DFT results

Within r²SCAN+rVV10, monoclinic NaCuF$_4$ (P2$_1$, No. 4) is found to have a maximum atomic magnetic moment μ$_{max}$ of 1.14 μ_B, a μ_0M_s of 0.00 T and an energy of the lowest non-ferromagnetic order relative to the ferromagnetic state of -127.8 meV per magnetic atom.

Within HSE, Ag2Te4IBr (C2) is found to have a theoretical VBM–CBM gap of 1.6 eV.